DFT results

Q: What does HSE06 give for Cd3GeO4 [P1] (cell parameters taken from Hg3GeO4)?
A: The strong-absorption onset (α = 10 μm⁻¹) is 2.853 eV, the spectral reflectance at 589 nm is 15.54 %, the refractive index at a wavelength of 589 nm is 2.301, the k at 589 nm is 0.000, the refractive index at a wavelength of 193 nm is 1.568 and the k at 193 nm is 0.803.

Q: What does N12-SX give for AgTl3H4 [Imm2] (cell parameters taken from Cs3AgH4)?
A: The conduction-band effective mass is 0.52 m₀.

Q: What does HSEsol give for YCr2AlO6 [R3] (R3 order with 12% unlike pairs) (remark: not the ground state)?
A: The maximum local spin moment is 2.627 μ_B.

Q: What does PET-OMAD-S (machine-learned potential) give for Ga2ScY5O2 [Amm2] (+1.5% shear, axes [010] and [100])?
A: The total energy per atom referenced to zero strain is 0.711 meV/atom and the shear component of the stress tensor is 0.767 GPa.

Q: What does BLYP give for MgSnPbTe3 [Imm2] ((100)-plane biaxial strain: +3%) (remark: doubtful: the gap is so narrow that the bands may be crossed or inverted)?
A: The calculated bandgap energy is 0.05 eV.

Q: What does r²SCAN give for Cd3SnSe4 [I-42m]?
A: The orientationally averaged effective hole mass (harmonic average) is 0.767 m₀.

Task: estimate the GW (G₀W₀@PBEsol) result for P2OS2 [C2/m].
Answer: calculated smallest direct gap 1.947 eV

Q: What does PET-OMat-S (machine-learned potential) give for Mn3V5 [P4/mmm]?
A: The polycrystalline shear modulus in the Voigt-Reuss-Hill approximation is 97.48 GPa, the Hill-averaged Young's modulus is 254.0 GPa, the second-order elastic constant C11 is 394.4 GPa, the second-order elastic constant C12 is 126.1 GPa, the second-order elastic constant C13 is 129.6 GPa and the second-order elastic constant C33 is 374.6 GPa.